{"formula": "HfSn3O8", "sg": "I-42m", "case": "at 5 GPa", "xc": "r2SCAN", "lattice constant a [Å]": 5.011, "lattice constant c [Å]": 10.56, "density [g/cm³]": 8.297, "mean distance to the nearest neighbour [Å]": 2.009, "shortest distance from Sn to its first shell of neighbours [Å]": 1.971, "longest distance from Sn to its first shell of neighbours [Å]": 2.030}